Calculated properties

We ran PBEsol on Mg/Ta co-substituted wurtzite AlN with cation-site fractions of 16.7% Mg and 8.33% Ta ((0001) film, +1% biaxial strain, one Al36Mg8Ta4N48 SQS, single-domain) (remark: not checked against measurements) and found that its second-order elastic constant C11 is 303 GPa, its second-order elastic constant C12 is 120 GPa, its second-order elastic constant C13 is 110 GPa, its second-order elastic constant C33 is 231 GPa and its second-order elastic constant C44 is 99 GPa.
We ran r²SCAN+rVV10 on the band of the bend of NH bonded to three Ti (mixed with the skeletal bend at NH bonded to three Ti; the 3rd highest in wavenumber of 3 such; 17 modes per cell) on TiN(111), with a full layer of NH in the places of the next N (in-plane cell area of 0.9 nm²) (remark: not checked against measurements; an idealized termination) and found that its IR intensity per cell with the field normal to the surface is 0.1 km/mol.
When the gas-phase ion-pair formation e⁻ + PS → P⁺ + S⁻ + e⁻ is calculated with CCSD(T)//ωB97X-D3(BJ) (remark: not checked against measurements), the thermochemical threshold Eth(0 K) is 12.79 eV.
We ran LAK + Landauer transport on the Σ3 (112)[1-10] symmetric tilt grain boundary in rock-salt ZrN (remark: the same calculation in r2SCAN missed its lab check on pure metals' clean boundaries) and found that its resistance-area product is 1.55 fΩ m², its electron reflection coefficient R (mean) is 63.8 % and its Landauer–Büttiker conductance per unit area is 0.4119 ×10¹⁵ S/m².
When S-substitutional F in freestanding ML GaS is calculated with HSE06, the favoured charge state q for EF in the middle of the gap is 1 e, the maximum stable defect charge q_max is 1 e and the minimum stable charge state is -1 e.
We ran r²SCAN on P_Ru at the (10-12) CTB in hexagonal ruthenium (space group P63/mmc) (remark: not checked against measurements; the reference site may not be converged) and found that its segregation energy at the smaller site in the fault plane (negative = bound) is -1.543 eV.
We ran ωB97X-D3(BJ) on gaseous Hf(OMe)4(NHMe2) (name: (dimethylamine)tetramethoxohafnium) and found that its θ_max(O–Hf–O) is 119 °.
We ran LAK on r²SCAN geometries on a Zn atom (bonded to 4 O at 1.94 to 2.07 Å) in non-crystalline In–Ga–Zn oxide with [In]:[Ga]:[Zn] = 2:1:1 (defect-free quenched configuration #5) (remark: such values missed their lab check; a learned potential made the glass) and found that its zinc-67 quadrupolar coupling C_Q is 18.9 MHz.
When a free-standing 1.3 nm thick (110) film of Al3Sc (space group Pm-3m) (9 atomic layers, both faces Al-terminated, 300 K, current along [001], by projection on atomic spheres) is calculated with r²SCAN, the proportion of the total ballistic conductance G_bal in atomic plane 1 from the top (a plane of aluminum) is 6.6 %, the ballistic conductance projected onto layer 2 from the top (Al + Sc), normalized to the total is 19.6 %, the proportion of the total ballistic conductance G_bal in atomic plane 3 from the top (a plane of aluminum) is 4.7 %, the ballistic conductance projected onto layer 4 from the top (Al + Sc), normalized to the total is 16.7 %, the proportion of the total ballistic conductance G_bal in atomic plane 5 from the top (a plane of aluminum) is 4.9 % and the ballistic conductance projected onto layer 6 from the top (Al + Sc), normalized to the total is 16.7 %.
We ran HSE06 on O2 as a molecular interstitial in an amorphous InGaZnO4 matrix (at a void-edge site hosting molecular O2 (S = 1) at q = 0, neither O coordinated to a metal, EF = EC, O2 gas reference) (remark: a learned potential made the glass; not checked against measurements, and a related check on crystals missed; without dispersion; one site in one model) and found that its formation energy at charge 0 is 0.24 eV.
When an O atom (bonded to 2 In and 2 Ga; 3.63 Å from the defect) at interstitial H (charge +1; as a hydroxyl; nearest metals Zn at 2.2 Å, Zn at 2.3 Å, In at 2.7 Å, In at 2.7 Å and In at 2.8 Å) in amorphous In-Ga-Zn oxide (In:Ga:Zn = 4:1:1) is calculated with HSE06 on r²SCAN geometries (remark: such values missed their lab check; a learned potential made the glass; includes a lasting rearrangement of the glass), the C_Q (e²qQ/h) of ¹⁷O is 3.98 MHz.
When interstitial H in non-crystalline Ga-Zn oxide of metal ratio Ga:Zn = 1:2 is calculated with HSE06 (relaxed in HSE06) (remark: a learned potential made the glass; not checked against measurements; some of its traps are shallow in r2SCAN, and may ionise in a larger cell), the σ[E(OH + 2 adjacent trapped e⁻) − E(hydride)] across sites for q = -1 is 0.26 eV.
We ran transition-state theory on CCSD(T)//PBE0-D3(BJ) on the gas-phase reaction TiMe4 + H2O → TiMe3(OH) + CH4 (remark: not checked against measurements; the barrier from the reactants' complex may be much higher) and found that its log10(k′/s⁻¹), with k′ the pseudo-first-order rate constant at 100 Pa co-reactant and 200 °C is 1.3, its log10(k′/s⁻¹), with k′ the pseudo-first-order rate constant at 100 Pa co-reactant and 300 °C is 1.5 and its log10(k′/s⁻¹), with k′ the pseudo-first-order rate constant at 100 Pa co-reactant and 400 °C is 1.8.
When one H substituting for O in amorphous In-Ga-Zn oxide (In:Ga:Zn = 5:1:3) (site-averaged, EF at the CBM, relative to ½O2 and ½H2) is calculated with HISS (remark: a learned potential made the glass; not checked against measurements; some of its traps are shallow in r2SCAN, and may ionise in a larger cell), the formation energy at charge -1 is 4.95 eV.
We ran r²SCAN with HSE06 band edges on a Br substitutional (BrGe) in diamond-cubic germanium (remark: an unsure finite-size correction; spin-orbit coupling matters here, and is left out; this method missed its lab check) and found that its (+1/0) defect level above the top of the valence band is 0.41 eV and its (+1/0) defect level below the bottom of the conduction band is 0.35 eV.
We ran r²SCAN on an O atom (bonded to 1 In, 1 Ga and 1 Zn; 3.11 Å from the defect) at an O vacancy holding two H (charge +2; as one H on metal and a hydroxyl; the missing O was bonded to 1 In, 1 Ga and 2 Zn; nearest metals Ga at 1.7 Å, Zn at 2.1 Å, Zn at 2.3 Å, In at 2.8 Å and Ga at 3.5 Å) in non-crystalline In–Ga–Zn oxide with [In]:[Ga]:[Zn] = 1:3:2 (remark: not checked against measurements; a learned potential made the glass; without the cell's charged background, about 0.2 eV higher per unit of positive charge; with the core hole its sign may differ) and found that its O 1s binding energy shift in the initial-state approximation, relative to the O mean in the pristine film is 0.26 eV and its initial-state chemical shift of the O 1s XPS binding energy from the same atom's defect-free value is 0.25 eV.